We ran PET-OMat-S (machine-learned potential) on NiPt3As8 [R-3] and found that its polycrystalline transverse sound velocity is 2.694 km s⁻¹ and its θD from elastic constants is 340.8 K. When cubic ordered CdTe0.75S0.25 [P-43m, No. 215] is calculated with PBEsol+D3(BJ), the polycrystalline transverse sound velocity is 1.384 km s⁻¹ and the θD from elastic constants is 148.3 K. When triclinic Hg3Cd2ZnTe6 [P1, No. 1] is calculated with MACE-MPA-0 (machine-learned potential), the polycrystalline transverse sound velocity is 1.464 km s⁻¹ and the θD from elastic constants is 148.6 K. We ran GGA-PBEsol on orthorhombic AgLiNa3Cl3Br2 [Imm2, No. 44] and found that its polycrystalline transverse sound velocity is 1.989 km s⁻¹ and its θD from elastic constants is 236.3 K. We ran GGA-PBE on VMoH [Cm] and found that its polycrystalline transverse sound velocity is 3.318 km s⁻¹ and its θD from elastic constants is 504.1 K. When triclinic VTaTi2O8 [P1, No. 1] is calculated with SevenNet-0 (machine-learned potential), the polycrystalline transverse sound velocity is 3.685 km s⁻¹ and the θD from elastic constants is 549.1 K. We ran PET-OMAD-S (machine-learned potential) on monoclinic ordered Mg0.5Cd0.5Se0.25S0.75 [Cm, No. 8] and found that its polycrystalline transverse sound velocity is 2.005 km s⁻¹ and its θD from elastic constants is 231.8 K. When Sc3CuAu2Si3 [Amm2] is calculated with PET-OMAD-S (machine-learned potential), the polycrystalline transverse sound velocity is 2.973 km s⁻¹ and the θD from elastic constants is 388.0 K.